Simulation summary

| compound | space group | case | theory | remark | result |
|---|---|---|---|---|---|
| HfSiO4 | I41/amd | Y on Hf's site next to a vacancy of O, charge +1, atom: Y with 7 O at 2.15 to 2.37 Å, part of the defect | r²SCAN | - | Bader charge of Y (ground state) 2.28 e |
| the gas-phase oxidative addition MoCl4 + H2S → MoH(SH)Cl4 | - | - | CCSD(T)//ωB97X-D3(BJ) | the same calculation in ωB97M-V missed its lab check on activation energies; its basis overbinds saddles with such heavy atoms, so the barrier is probably too low | activation enthalpy at 298 K (from separated reactants, singlet path) 98.3 kJ/mol |
| the reaction MoOF4* → MoF4* + O* on Mo(110) precovered with 10.7 O per nm² | - | 1.12 nm² cell | harmonic transition-state theory on r²SCAN+rVV10//rev-vdW-DF2 | the same calculation in rev-vdW-DF2 missed its lab check on clean surfaces' barriers; the layer has a lower arrangement that the search missed; the layer rearranges into a higher form than its reference, and a lower one may exist; may be too fast, as any rise to the separated fragments isn't counted | log10 of the reaction probability per collision from the gas (300 °C, if the layer doesn't block it) 0.0 |
| amorphous SiO₂ layer between (001)-oriented TiN electrodes with an additional 1.7 oxygen atoms per square nanometre | - | Ti atom (bonded to 4 N at 2.08 to 2.12 Å; 2.1 Å from the defect's centre; 2.1 Å into the electrode from the electrode's other outer plane) at an N vacancy (4.2 Å into the electrode from the electrode's outer plane) in a stack | PBEsol ΔSCF on r²SCAN geometries | atoms' shifts narrowly missed their lab check; one small model of the interface | core-level Ti 2p3/2 binding energy (from the Fermi level, calibrated to one measured line) 454.90 eV; core-level Ti 2p binding-energy shift (relative to the mean line inside the electrode without the defect) -0.64 eV; initial-state part of the Ti 2p shift (relative to the mean line inside the electrode without the defect) -0.59 eV; final-state (screening) part of the Ti 2p shift (relative to the mean line inside the electrode without the defect) -0.05 eV |
| (0001) face of beta-Si₃N₄ carrying 6.0 NH₂ sites and 6.0 NH sites per nm² | - | band of the symmetric N-H stretch of weakly hydrogen-bonded NH2 bonded to Si (one mode per cell) at the reacting site after the step N-H* + Ru(EtCp)(dmpd) → N-Ru(EtCp)* + Hdmpd (dmpd = 2,4-dimethylpentadienyl), supercell cross-section 1.5 nm² | PBEsol | such values missed their lab check in r2SCAN+rVV10; the product may have lower forms | harmonic wavenumber 3337 cm-1 |
| substitutional Cl on the O site in amorphous Ga-Zn-O (Ga:Zn = 1:1) | - | site: O, original bonds: O–Ga 1.84 Å, O–Ga 1.89 Å, O–Zn 1.91 Å | HSE06 (relaxed in HSE06) | a learned potential made the glass; not checked against measurements; one site in one model; includes a lasting rearrangement of the glass | Fermi level, counted upwards from the conduction band minimum, at which the ion takes two electrons and parts into a neutral O vacancy and a distant ion (charge +1) 0.02 eV |
| bare Cu2O(111) | - | C atom (bonded to 3 H and Si; one of 2 alike) of intact adsorbed SiMe2(NMe2)2, coverage 0.81 per nm² | r²SCAN on r²SCAN+rVV10 geometries | another termination may be more stable; the surface is metastable, as it has a lower form | Bader charge of C (ground state) -0.88 e; Bader charge of C (with the core hole, counting its charge) -1.44 e; adsorbate's gain of Bader electrons with the core hole (which overstates the charge transfer) 0.13; range of the initial-state C 1s shifts over the like atoms (highest less lowest) 0.30 eV |
| extra Zn atom at an interstitial site near the amorphous Al₂O₃/amorphous InGa₃Zn₂O₈ interface | - | 1.6 Å into the amorphous Al2O3 from interface 2, bonded to 4 O at charge +2, Fermi level at the VBM of amorphous InGa3Zn2O8, against hcp Zn | HSE06 | one site in one model; a hybrid's energy for a metal is a doubtful reference; not checked against measurements | formation energy (charge +2) -6.03 eV |
| diffusion of subsurface Cl toward the Cu(100) surface | - | 1.7 Cl/nm², subsurface (2.15–4.3 Å) → surface, most stable sites | BEEF-vdW + harmonic transition-state theory on rescaled rev-vdW-DF2 geometries and vibrations | not checked against measurements; metastable, as a structure with a displaced host atom lies over 1 eV lower; a lower route may have been missed; the saddle leads to a state with a displaced host atom | log10 of the rate constant in s⁻¹ (200 °C) 11.9; log10 of the rate constant in s⁻¹ (300 °C) 12.1; log10 of the rate constant in s⁻¹ (400 °C) 12.2 |
| tetragonal (P42/nmc) ZrO2 with Al on 3.12% of the cation sites and Cl on 1.56% of the anion sites | - | stress-free, one quasi-random Zr31AlO63Cl cell | PBEsol | the same calculation in r2SCAN+rVV10 missed its lab check | mean static permittivity (at fixed strain) 50.8; lowest principal static permittivity (at fixed strain) 19.7; middle principal static permittivity (at fixed strain) 65.3; highest principal static permittivity (at fixed strain) 67.5 |
| cubic TaN(100), initially unterminated, after 7.8 N/nm² were exchanged for 2 O each | - | 0.77 nm^2 surface supercell | r²SCAN+rVV10 | a rebuilt layer, which a real surface needn't reach; r2SCAN+rVV10's magnetism here may be an artefact; the slab may be too thin; the starting surface has a lower form | mean Bader charge before the modification (lifted surface Ta bonded to 3 O of the added atoms) 1.90 e; mean Bader charge after the modification (lifted surface Ta bonded to 3 O of the added atoms) 2.75 e; mean length of the intact back bonds to N before the modification (lifted surface Ta bonded to 3 O of the added atoms) 2.214 Å; mean length of the intact back bonds to N after the modification (lifted surface Ta bonded to 3 O of the added atoms) 1.911 Å |
| yttrium-doped ZrO₂ in the polar Pca2_1 phase, Y on 12.5% of cation sites with compensating V_O on 3.12% of O sites | - | ε = +2% (biaxial), (001) film, Zr₂₈Y₄O₆₂ SQS supercell, uniform P reversal, spacer and polar layers trading places | HSE06 on r²SCAN+rVV10 geometries | a more distorted form of the stress-free polar phase is lower | theoretical band gap (at the transition state) 5.01 eV |
| Si(100)-(2×1), with one H on each dimer atom | - | adsorbed atomic Cl, coverage 0.85 per nm² | r²SCAN on r²SCAN+rVV10 geometries | a bond of the surface opens | shift of the vacuum level by the adsorbate (relative to the adsorbate-free surface) 0.16 eV |
| sixth intermediate in the aqueous cleavage of the Si-O bond of Si(NH2)2(OH)-OSiH3 (a cluster model of silicon oxynitride) by HF with HCl | - | 3 further explicit waters, etchant at 1 mol/L, its parts already together, associative path; at this point: adduct | B3LYP-D4/C-PCM | - | Si-O distance (bond to the leaving group) 1.940 Å; Si-F distance (new bond) 1.698 Å; angle between the new bond and the bond to the leaving group 82 degrees |
| reaction Ru(dmbd)(CO)₃* → Ru(CH₃C(CH)C(CH₂)CH₃)(CO)₃* + H* on Ru(0001) precovered with 7.5 NH per nm² | - | 1.59 nm² cell, dmbd: 2,3-dimethylbutadiene | rev-vdW-DF2 | this method missed its lab check on clean surfaces' barriers; the layer has a lower arrangement that the search missed | energy of the transition state relative to the gas-phase reactant -1.88 eV |
| rhombohedral AlLaO₃ | R3̄c, #167 | Ca-H pair (Ca_La–Hᵢ), charge 0, atom: Ca with 1 H at 2.26 Å, 11 O at 2.42 to 2.98 Å and 2 Al at 3.05 to 3.06 Å, part of the defect | HSE06 ΔSCF on r²SCAN geometries | such values missed their lab check, which had only other elements | core-level Ca 2p binding-energy shift (relative to Ca on La's site at charge -1) -0.08 eV |
| pre-reaction adduct of MoO₂Br₂ and CH₃C(O)OH on the gas-phase protolysis path yielding MoO₂(CH₃C(O)O)Br + HBr | - | singlet state | PBE0-D3(BJ)//ωB97X-D3(BJ) | not checked against measurements | enthalpy at 298 K relative to the separated reactants -38.1 kJ/mol |
| In-Ga-Zn oxide (amorphous, 1:1:4 metal atomic ratio) | - | Ga atom (bonded to 4 O at 1.85 to 1.90 Å), defect-free, melt-quenched sample 5 | r²SCAN | such values missed their lab check; a learned potential made the glass; the sign means little, as η is near 1 | quadrupole coupling C_Q of ⁷¹Ga -10.5 MHz; field-gradient asymmetry η 0.95 |
| diffusion of the O self-interstitial along the (10-14) twin boundary in corundum Al2O3 | - | defect charge 0 | PBEsol | the same calculation in r2SCAN missed its lab check | segregation energy from the same defect in bulk Al2O3 (negative if bound) -1.84 eV |
| bulk BP (F-43m) in which Ge substitutes for 3.12% of the P (N_Ge = 1.3×10²¹ cm⁻³) | - | regularly spaced neutral dopants, constrained to the pristine r2SCAN cell, no SO coupling | TASK on r²SCAN geometries | not checked against measurements | shift of the valence band edge on doping (aligned at the host's cores) 0.201 eV; spectral weight kept by the valence band edge 93 %; share of the valence band edge on Ge 5.3 %; shift of the conduction band edge on doping (aligned at the host's cores) 0.082 eV; spectral weight kept by the conduction band edge 98 %; share of the conduction band edge on Ge 0.9 % |
| gallium zinc oxide (amorphous, 1 Ga per 2 Zn) | - | O atom (bonded to 4 Zn; to 5 Zn without the defect; 3.67 Å from the defect) at interstitial H (charge +1; as a hydroxyl; nearest metals Zn at 2.5 Å, Zn at 2.5 Å, Zn at 2.5 Å, Zn at 2.8 Å and Zn at 2.8 Å) | r²SCAN | not checked against measurements; a learned potential made the glass; without the cell's charged background, about 0.2 eV higher per unit of positive charge; with the core hole its sign may differ | initial-state O 1s binding-energy shift (relative to its element's mean in the defect-free film) 0.07 eV; initial-state O 1s binding-energy shift (relative to the same atom without the defect) -0.19 eV |
| bulk AlP (F-43m) in which Cd substitutes for 6.25% of the Al (N_Cd = 1.5×10²¹ cm⁻³) | - | regularly spaced neutral dopants, constrained to the pristine r2SCAN cell, no SO coupling | TASK on r²SCAN geometries | not checked against measurements | Fermi level below the valence band edge (undoped host with as many holes in jellium) 0.211 eV |
| an Al vacancy near the interface of SiO2 on the polar faces of Al0.25Ga0.75N | - | 3.1 Å into the Al0.25Ga0.75N from interface 1, the metal face, (0001), of Al0.25Ga0.75N against SiO2, at a site bonded to 4 N | HSE06 | one site in one model; this method missed its lab check | isotropic N-14 hyperfine coupling of the atom with the most spin (charge state -2) 37.4 MHz |
| (101) surface of α-cristobalite SiO₂ with 4.9 Q³ silanols/nm² | - | band of the O-H stretch of weakly hydrogen-bonded OH bonded to Si (one mode per cell) at the reacting site before the step O-MoCl4* + N2H4 → O-MoCl3(NHNH2)* + HCl (earlier: MoCl5 binds at O-H and loses Cl as HCl), supercell cross-section 1.6 nm² | r²SCAN+rVV10 | such values missed their lab check in r2SCAN+rVV10; rough for a hydrogen-bonded group | anharmonic wavenumber (Morse estimate) 3467 cm-1 |
| monoclinic O₂Zr | P2₁/c, #14 | F-Ga pair (F_O–Ga_Zr), charge +1, spin 1/2, on the O site with 3 Zr at a mean 2.09 Å, about C1 symmetry, nucleus: O with 3 Zr at 2.03 to 2.18 Å, 2.91 Å from the atom with the most spin | PBEsol on HSE06 geometries | a lower, rearranged state exists | isotropic ¹⁷O hyperfine coupling a -2.92 MHz; axial ¹⁷O hyperfine coupling b (A∥ = a + 2b) -7.21 MHz; quadrupole coupling eQVzz/h of ¹⁷O -1.07 MHz; net spin on the atom (in its Voronoi cell) 0.046 electrons |
| polar orthorhombic HfO₂ | Pca2₁, #29 | O self-interstitial (Oᵢ), overall spin moment 1 μB when the defect charge is +1, 0 μB when it is 0 | DD-r²SCAN | one charge is never the lowest (negative U); the carrier changes its orbital on the way; such barriers missed their lab check, and real ones can be far lower | Marcus capture barrier (hole capture at charge 0) 0.00 eV |
| prereaction complex for the ligand exchange WHCl₄(g) + BH₃(g) → WH₂Cl₃(g) + BH₂Cl(g) | - | spin multiplicity 2 | ωB97X-V | - | W-Cl distance (bond that the reaction breaks) 2.30 Å; W-Cl Mayer bond order (bond that the reaction breaks) 1.16; B-H distance (bond that the reaction breaks) 1.31 Å; B-H Mayer bond order (bond that the reaction breaks) 0.51; W-H distance (bond that the reaction forms) 1.86 Å; W-H Mayer bond order (bond that the reaction forms) 0.41 |
| tin-doped rutile GeO₂ (P42/mnm), 6.25% Ge-site substitution, 2.2×10²¹ cm⁻³ | - | regularly spaced neutral dopants, constrained to the pristine r2SCAN cell, no SO coupling | r²SCAN | not checked against measurements | dopant scattering potential for electrons (rms matrix element times cell volume, between states 0.90 Å⁻¹ apart and 1.89 eV from the band edge) 2 eV Å³ |
| one zirconium atom on free-standing monolayer 1H-MoTe₂ with oxygen in place of one tellurium of the upper face | - | at the lowest-energy site | r²SCAN+rVV10 | at its deepest site the atom has taken the place of one Mo, which it pushed off | height above the sheet's mid-plane 0.01 Å; Bader charge of Zr 1.69 e; Hirshfeld moment of Zr 0.00 μB; net spin moment 0.0 μB; shortest Zr-O distance 2.03 Å; shortest Zr-Mo distance 2.67 Å |
| O₄SiZr | I4₁/amd, #141 | La on the Zr site (La_Zr), 0 charge state, S = 1/2, symmetry close to C1 | PBEsol on HSE06 geometries | the defect's images may have set the spin's place | net spin on all the La atoms 0.01 electrons; net spin on all the O atoms 1.02 electrons; net spin on all the Si atoms -0.01 electrons; net spin on all the Zr atoms -0.02 electrons |
| Ir(CH₂CHCH₂)₃(a) → Ir(CH₂CHCH₂)₂(a) + CH₂CHCH₂(a) on the iridium (100) surface | - | - | harmonic transition-state theory on rev-vdW-DF2 | this method missed its lab check on barriers | log10 of the forward rate constant in s⁻¹ (200 °C) 6.7; log10 of the forward rate constant in s⁻¹ (300 °C) 7.8; log10 of the forward rate constant in s⁻¹ (400 °C) 8.6; log10 of the backward rate constant in s⁻¹ (300 °C, per site at unit coverages) -28.7; log10 of the reaction probability per collision from the gas (300 °C) 0.0 |
| NbP | I4₁md, #109 | NbAs prototype, [001] tensile loading, all other stresses zero | r²SCAN | this method missed its lab check | ideal tensile strength (first peak of the true stress) 36.7 GPa; ratio of the ideal strength to the Young's modulus 0.168 |